compound  symmetry  theory  theoretical smallest same-k valence-to-conduction gap with SOC [eV]
Ba3 Bi6 Ge1 Se13  P2₁/m  r2SCAN+rVV10  0.49
Bi1 Mg2 Na2 P1  P4mm  r2SCAN  0.52
Cl2 I1 Lu1  C2/m  r2SCAN+rVV10  3.95
Cs1 O4 Sr1 Ta1  P2₁/m  r2SCAN  4.72
F1 O4 Pb1 Tc1  C2/m  r2SCAN+rVV10  2.72
Tl2MgHgCl6  P21/c  r2SCAN+rVV10  2.46
H1 O8 Se2 Tl3  C2/m  r2SCAN  4.01
As2 Ca2 Ra1  P3̄m1  r2SCAN+rVV10  1.76
K2Hf(AsO4)2  P-3  r2SCAN  5.03
Br5 Rb2 Tl1  I4mm  r2SCAN+rVV10  1.62
Bi1 Ga2 O8 Sb1  Cmmm  r2SCAN  0.62
Ru1 Se1 Te1  P2₁/c  r2SCAN  1.08